DFT results

LC-ωPBE-D3(BJ)/SMD//B3LYP-D4 gives H2SO4-mediated Si–O bond hydrolysis in Si(OH)3–OSi(OH)3 (SiO2 cluster model) in water (associative reaction path, 1 M etchant as a preformed complex, 3 added explicit waters) (remark: this method missed its lab check) a Gibbs energy change ΔG for forming the prereaction complex from the separated reactants at 25 °C of 8.3 kJ mol⁻¹, a relative free energy ΔG of the adduct IM1 at 25 °C (separated reactants taken as zero) of 56.4 kJ mol⁻¹, a relative Gibbs energy of TS2 (hydrogen transfer, 25 °C, separated reactants as zero) of 73.0 kJ mol⁻¹, a relative free energy at 25 °C of the adduct formed as the second intermediate, with the sum of the isolated reactants set to zero of 72.9 kJ mol⁻¹, a Gibbs energy of the third activated complex (breaking of the Si-O bond and transfer of H) minus that of the separated reactants at 25 °C of 74.4 kJ mol⁻¹ and a ΔG(separated reactants → product complex) at 25 °C of 38.9 kJ mol⁻¹. ωB97M-V/C-PCM//B3LYP-D4 gives Zr–N bond cleavage in Zr(OH)3-NH2 (a cluster model of an oxidized zirconium nitride surface) by H3PO4 in aqueous solution (pathway with the entering group first bound to the metal, at 1 M etchant with 3 more explicit waters) (remark: this method missed its lab check; includes the metal's uptake of water; the metal may hold too few waters) a Gibbs energy change ΔG for forming the prereaction complex from the separated reactants at 25 °C of -145.5 kJ mol⁻¹, a Gibbs energy of activation Δ‡G for TS1 measured from the isolated reactants (formation of the Zr-O bond, 25 °C) of -110.6 kJ mol⁻¹, a ΔG of the first intermediate (bond unbroken, new non-aqua ligand on the metal) vs. separated reactants at 25 °C of -203.0 kJ mol⁻¹, a free energy of the second transition state (formation of the Zr–O bond) relative to the isolated reactants at 25 °C of -145.2 kJ mol⁻¹, a G(INT2) − G(separated reactants) at 25 °C (bond intact, new non-aqua ligand on the metal) of -196.9 kJ mol⁻¹ and a Gibbs energy of the third activated complex (breaking of the Zr-N bond and transfer of H) minus that of the separated reactants at 25 °C of -146.2 kJ mol⁻¹. ωB97M-V/SMD//B3LYP-D4 gives the aqueous cleavage of the Si-O bond of Si(OH)2-O in the ring Si(OH)2O(SiH2O)4 (a cluster model of SiO2) by F⁻ (1 M etchant, 3 more waters treated explicitly, associative channel) (remark: this method missed its lab check) a Gibbs energy change ΔG for forming the prereaction complex from the separated reactants at 25 °C of 10.3 kJ mol⁻¹, a Gibbs energy of activation Δ‡G for TS1 measured from the isolated reactants (formation of the Si-F bond, 25 °C) of 17.9 kJ mol⁻¹, a Gibbs free energy of the intermediate (adduct) relative to the separated reactants at 25 °C of 11.8 kJ mol⁻¹, a ΔG(isolated reactants → transition state 2) for cleavage of the Si–O bond at 25 °C of 54.1 kJ mol⁻¹ and a ΔG(separated reactants → product complex) at 25 °C of 26.3 kJ mol⁻¹. ωB97M-V/SMD//B3LYP-D4 gives the aqueous cleavage of the Ga-N bond of Ga(OH)2(H2O)-NHGa(OH)2(H2O) (a cluster model of GaN) by H2O2 (keeping its O-O bond) (3 further explicit waters, etchant at 1 mol/L, a path on which the metal first binds the new group) (remark: this method missed its lab check; includes the metal's uptake of water; the metal may hold too few waters; forms with a further bridge, which can be much lower, were left out) a Gibbs energy change ΔG for forming the prereaction complex from the separated reactants at 25 °C of -4.2 kJ mol⁻¹, a G(TS1) − G(separated reactants) for Ga–O bond formation with H transfer at 25 °C of 30.9 kJ mol⁻¹, a G(intermediate) − G(separated reactants) at 25 °C (bond intact, new non-aqua ligand on the metal) of -0.6 kJ mol⁻¹, a ΔG(isolated reactants → transition state 2) for cleavage of the Ga–N bond at 25 °C of 64.3 kJ mol⁻¹ and a ΔG(separated reactants → product complex) at 25 °C of -10.5 kJ mol⁻¹. PBE0-D3(BJ)/SMD//B3LYP-D4 predicts that the aqueous cleavage of the Si-C bond of Si(CH2SiH3)(OH)2-CH2SiH3 (a cluster model of SiC or SiCO) by F⁻ (3 further explicit waters, etchant at 1 mol/L, associative path) (remark: this method missed its lab check) has a Gibbs energy change ΔG for forming the prereaction complex from the separated reactants at 25 °C of 16.1 kJ mol⁻¹, a Gibbs energy of activation Δ‡G for TS1 measured from the isolated reactants (formation of the Si-F bond, 25 °C) of 57.4 kJ mol⁻¹, a Gibbs free energy of the intermediate (adduct) relative to the separated reactants at 25 °C of 55.8 kJ mol⁻¹, a Gibbs free energy of TS2 (Si–C bond cleavage with H transfer) relative to the separated reactants at 25 °C of 143.3 kJ mol⁻¹ and a ΔG(separated reactants → product complex) at 25 °C of -47.2 kJ mol⁻¹. ωB97M-V/C-PCM//B3LYP-D4 predicts that the aqueous cleavage of the B-N bond of B(OH)2-NHSiH3 (a cluster model of SiBN) by HF2⁻ (3 further explicit waters, etchant at 1 mol/L, associative path) (remark: this method missed its lab check) has a Gibbs energy change ΔG for forming the prereaction complex from the separated reactants at 25 °C of 21.8 kJ mol⁻¹, a G(TS1) − G(separated reactants) for B–F bond formation with H transfer at 25 °C of 71.4 kJ mol⁻¹, a relative free energy ΔG of the adduct IM1 at 25 °C (separated reactants taken as zero) of 41.9 kJ mol⁻¹, a ΔG‡ of TS2 (2 H transfers) measured from the separated reactants at 25 °C of 64.6 kJ mol⁻¹, a relative free energy at 25 °C of the adduct formed as the second intermediate, with the sum of the isolated reactants set to zero of 13.7 kJ mol⁻¹ and a ΔG‡ for B-N bond cleavage via TS3 measured from the separated reactants at 25 °C of 28.4 kJ mol⁻¹. PBE0-D3(BJ)/SMD//B3LYP-D4 gives Si–C bond cleavage in the SiC or SiCO cluster model Si(OH)3-C(SiH3)3 by OH⁻ in aqueous solution (1 M etchant, 3 more waters treated explicitly, associative channel) (remark: this method missed its lab check) a Gibbs energy change ΔG for forming the prereaction complex from the separated reactants at 25 °C of -21.6 kJ mol⁻¹, a Gibbs energy of activation Δ‡G for TS1 measured from the isolated reactants (formation of the Si-O bond, 25 °C) of 46.2 kJ mol⁻¹, a Gibbs free energy of the intermediate (adduct) relative to the separated reactants at 25 °C of 22.6 kJ mol⁻¹, a Gibbs free energy of TS2 (Si–C bond cleavage with H transfer) relative to the separated reactants at 25 °C of 46.5 kJ mol⁻¹ and a ΔG(separated reactants → product complex) at 25 °C of -76.2 kJ mol⁻¹. ωB97M-V/C-PCM//B3LYP-D4 gives the aqueous cleavage of the Ge-Ge bond of GeHF2-GeH3 (a cluster model of germanium) by HF (3 further explicit waters, etchant at 1 mol/L, associative path) (remark: this method missed its lab check) a Gibbs energy change ΔG for forming the prereaction complex from the separated reactants at 25 °C of 37.2 kJ mol⁻¹, a relative free energy ΔG of the adduct IM1 at 25 °C (separated reactants taken as zero) of 30.2 kJ mol⁻¹, a Gibbs free energy of the second intermediate (bond cleaved, new group on the central atom) relative to the separated reactants at 25 °C of 168.4 kJ mol⁻¹ and a ΔG(separated reactants → product complex) at 25 °C of 28.9 kJ mol⁻¹. ωB97M-V/SMD//B3LYP-D4 predicts that the aqueous cleavage of the Si-H bond of Si(OSiH3)(SiH3)(OH)-H (a cluster model of silicon with oxygen) by water (extra explicit H2O: 3, medium: pure water, mechanism: associative) (remark: this method missed its lab check) has a Gibbs energy change ΔG for forming the prereaction complex from the separated reactants at 25 °C of 15.5 kJ mol⁻¹, a first transition-state Gibbs energy referenced to infinitely separated reactants (silicon–oxygen bond formation and 2 hydrogen transfers, 25 °C) of 84.5 kJ mol⁻¹, a Gibbs free energy of the intermediate (adduct) relative to the separated reactants at 25 °C of 81.4 kJ mol⁻¹, a ΔG_TS2 (Si-H breaking + H transfer, T = 25 °C, relative to the free reactants) of 93.6 kJ mol⁻¹ and a ΔG(separated reactants → product complex) at 25 °C of -74.3 kJ mol⁻¹. LC-ωPBE-D3(BJ)/SMD//B3LYP-D4 predicts that the breaking of the Zr-O bond in a cluster model of ZrO2, Zr(OH)2F-OZr(OH)3, on reaction with HCl in the aqueous phase (3 extra explicit H2O, [preassociated etchant] = 1 M, via initial coordination of the entering group to the metal) (remark: this method missed its lab check; includes the metal's uptake of water; the metal may hold too few waters; forms with a further bridge, which can be much lower, were left out) has a Gibbs energy change ΔG for forming the prereaction complex from the separated reactants at 25 °C of -95.0 kJ mol⁻¹, a Gibbs energy of activation Δ‡G for TS1 measured from the isolated reactants (formation of the Zr-Cl bond, 25 °C) of -79.4 kJ mol⁻¹, a G(intermediate) − G(separated reactants) at 25 °C (bond intact, new non-aqua ligand on the metal) of -122.9 kJ mol⁻¹, a ΔG(isolated reactants → transition state 2) for cleavage of the Zr–O bond at 25 °C of -70.1 kJ mol⁻¹ and a ΔG(separated reactants → product complex) at 25 °C of -88.9 kJ mol⁻¹. ωB97M-V/SMD//B3LYP-D4 gives the aqueous cleavage of the Si-O bond of Si(OH)3-OCH3 (a cluster model of deposited SiO2) by F⁻ (1 M etchant, 3 more waters treated explicitly, associative channel) (remark: this method missed its lab check) a Gibbs energy change ΔG for forming the prereaction complex from the separated reactants at 25 °C of 11.4 kJ mol⁻¹, a Gibbs energy of activation Δ‡G for TS1 measured from the isolated reactants (formation of the Si-F bond, 25 °C) of 38.5 kJ mol⁻¹, a Gibbs free energy of the intermediate (adduct) relative to the separated reactants at 25 °C of 25.7 kJ mol⁻¹, a G(TS2) − ΣG(isolated reactants) for Si–O bond breaking with 2 H transfers at 25 °C of 71.6 kJ mol⁻¹ and a ΔG(separated reactants → product complex) at 25 °C of 24.4 kJ mol⁻¹. DLPNO-CCSD(T)/CBS//B3LYP-D4 plus ωB97M-V/SMD solvation predicts that the aqueous cleavage of the Si-Ge bond of Si(GeH3)(OH)2-GeH3 (a cluster model of SiGe) by OH⁻ (3 further explicit waters, etchant at 1 mol/L, associative path) (remark: this method missed its lab check) has a Gibbs energy change ΔG for forming the prereaction complex from the separated reactants at 25 °C of -12.9 kJ mol⁻¹, a Gibbs energy of activation Δ‡G for TS1 measured from the isolated reactants (formation of the Si-O bond, 25 °C) of 42.8 kJ mol⁻¹, a relative free energy ΔG of the adduct IM1 at 25 °C (separated reactants taken as zero) of 0.8 kJ mol⁻¹, a Gibbs free energy of the second intermediate (bond cleaved, new group on the central atom) relative to the separated reactants at 25 °C of -45.3 kJ mol⁻¹, a free energy of the third activated complex (H transfer) relative to the sum of the individual reactant free energies at 25 °C of -23.1 kJ mol⁻¹ and a ΔG(separated reactants → product complex) at 25 °C of -107.3 kJ mol⁻¹.